Computed values

CaPd2Al3 (P6/mmm) by r2SCAN => absorption of a small sphere in water (400 to 700 nm) 31 μm²/μm³, absorption of a small sphere in water (700 to 1350 nm) 4.2 μm²/μm³
HoCoIn5 (P4/mmm) by r2SCAN => mean interband ε2 from 800 to 2500 nm 30
Sr2BiSb2 (Immm, #71) by r²SCAN+rVV10 => shear modulus 21.7 GPa, Young's modulus 55.8 GPa, Poisson ratio 0.28, density 6.29 g/cm³, hydrostatic bulk modulus 42.8 GPa, universal anisotropy index 0.79
AuSiP (R3m, #160) by HSE06 => calculated least direct gap 1.64 eV, calculated band gap with spin-orbit coupling 1.34 eV, calculated least direct gap with spin-orbit coupling 1.42 eV
HfO2 (Pca2_1, #29) by GW (G0W0@r²SCAN) => calculated least direct gap 6.79 eV, quasiparticle weight at valence top 0.78, quasiparticle weight at conduction bottom 0.83, calculated band gap with spin-orbit coupling 6.47 eV, calculated least direct gap with spin-orbit coupling 6.76 eV [lab value: HfO2 (monoclinic, P21/c): band gap 5.7 eV; HfO2 (phase not stated): smallest direct gap 5.9 eV]
hcp Gd (P6_3/mmc, #194) by r2SCAN => interband ε2 (0.5 eV) 12, interband ε2 (0.75 eV) 29, interband ε2 (1 eV) 38, interband ε2 (1.25 eV) 33, interband ε2 (1.5 eV) 22, interband ε2 (2 eV) 17
Tl2CeNpSe4 (P2/m, #10) by HSE06 => calculated band gap 1.77 eV
SrLaIr (P2_1/m, #11) by r2SCAN => resistivity times mean free path along worst axis 51.6 ×10⁻¹⁶ Ω m²
Mg5AuZn4 (P4/mmm) by r2SCAN => plasma frequency 7.81 eV, rms Fermi velocity 11.8 ×10⁵ m/s, resistivity times mean free path 10.0 ×10⁻¹⁶ Ω m², lowest plasma frequency 7.51 eV, highest plasma frequency 7.96 eV, resistivity times mean free path along best axis 9.57 ×10⁻¹⁶ Ω m²
TiMo4 (R-3m, #166) by r2SCAN => bulk modulus 238 GPa
GaAlTe2 (P-6m2, #187) by r²SCAN+rVV10 shifted to the HSE06 gap => refractive index at long wavelengths 2.85, electronic permittivity 8.12, refractive index at 589 nm 3.19, birefringence at long wavelengths 0.149, birefringence at 589 nm 0.136, onset of direct absorption at 1 per μm 2.42 eV
Li8SrCd4 (I4/mmm) by r2SCAN => field gradient Vzz (Sr) 2.53 ×10²¹ V/m², field gradient's asymmetry (Sr) 0.00, quadrupole coupling size (Sr) 18.7 MHz, highest NQR line (Sr) 3.11 MHz, field gradient Vzz (Cd) -3.77 ×10²¹ V/m², field gradient's asymmetry (Cd) 0.22
Ag3PdF6 (Fmmm) by r2SCAN => nearest neighbours (Pd–F) 1.94 Å, nearest neighbours (Ag–F) 2.15 Å
Ra4ScWReO12 (R3m) by r2SCAN => electron density of states mass 7.8 m_e, effective density of conduction states at 300 K 5.5e+20 per cm³, distance to the next conduction band 0.24 eV, hole mass 5.3 m_e, hole density of states mass 15 m_e, effective density of valence states at 300 K 1.5e+21 per cm³
CsIn2NpCl6 (R3) by r²SCAN+U => volume 36.9 Å³ per atom
Ba2VI6 (P2_1/c, #14) by r²SCAN+U+rVV10 => other spins edge below the valence band top 0.58 eV, other spins edge above the conduction band bottom 0.52 eV